Within r2SCAN+rVV10, orthorhombic CoFrSe₃Yb in Cmcm, no. 63 is found to have a magnetic moment of 0.14 μB/atom.
Within r2SCAN+rVV10, triclinic P₂S₇ in P-1, no. 2 is found to have a rate of change of the band gap with pressure of -94.9 meV/GPa, a computed band gap volume deformation potential of 1.16 eV, a computed volume deformation potential of the minimum direct band gap of 0.82 eV and a bulk modulus of elasticity of 12.2 GPa.
Within r2SCAN+rVV10, orthorhombic AgNbRb₂Se₄ in Fddd, no. 70 is found to have a ⟨V_Bader⟩(Rb) of 29.2 Å^3, a ⟨V_Bader⟩(Ag) of 23.0 Å^3, a ⟨V_Bader⟩(Nb) of 15.3 Å^3 and a ⟨V_Bader⟩(Se) of 39.0 Å^3.
tetragonal Ga₂MoZr₂ in P4/mbm, no. 127 was studied in r2SCAN, where its Drude plasma frequency equals 3.92 eV, its root-mean-square Fermi velocity equals 4.35 ×10⁵ m/s, its figure of merit ρ0λ equals 14.3 ×10⁻¹⁶ Ω m², its min. plasma freq. equals 3.53 eV, its ħω_p (max) equals 4.60 eV and its ρ × λ (best axis) equals 10.7 ×10⁻¹⁶ Ω m².
Within r2SCAN+U, triclinic F₆InTi in P-1, no. 2 is found to have a VB effective density of states at 300 K of 1.3e+21 cm⁻³.
Cs2Th(NO3)6 in P21/c was studied in r2SCAN, where its me* equals 26.00 m₀.
monoclinic N₃Ti₂V₄Zn₃ in C2/c, no. 15 was studied in r2SCAN, where its Drude plasma frequency equals 2.10 eV, its root-mean-square Fermi velocity equals 1.93 ×10⁵ m/s, its figure of merit ρ0λ equals 23.4 ×10⁻¹⁶ Ω m², its min. plasma freq. equals 1.98 eV, its ħω_p (max) equals 2.20 eV and its ρ × λ (best axis) equals 22.0 ×10⁻¹⁶ Ω m².
Within r2SCAN, ScZr2Co3 in P-3m1 is found to have a local magnetic moment on Sc of -0.27 μB.
Within r2SCAN+U, monoclinic CoO₅ScSr₂ in P2₁, no. 4 is found to have a closest Co–O contact distance of 1.77 Å, a closest Sc–O contact distance of 2.02 Å and a closest Sr–O contact distance of 2.49 Å.
Within r2SCAN, tetragonal Nb₂Ni₂Rh in P4/mbm, no. 127 is found to have a second-order elastic constant C11 of 376 GPa, a second-order elastic constant C12 of 156 GPa, a second-order elastic constant C13 of 175 GPa, a second-order elastic constant C33 of 333 GPa, a second-order elastic constant C44 of 99.9 GPa and a second-order elastic constant C66 of 126 GPa.
Within r2SCAN, orthorhombic Ba₂Pd₃Zn in Pmm2, no. 25 is found to have a CIE L* of 72, a redness (a*) of 0.00, a CIELAB yellow-blue coordinate b* of -1 and a chroma (C*ab) of 1.
Within r2SCAN, cubic AuCuInPd in F-43m, no. 216 is found to have a CIE L* of 80, a redness (a*) of 12, a CIELAB yellow-blue coordinate b* of 20 and a chroma (C*ab) of 23.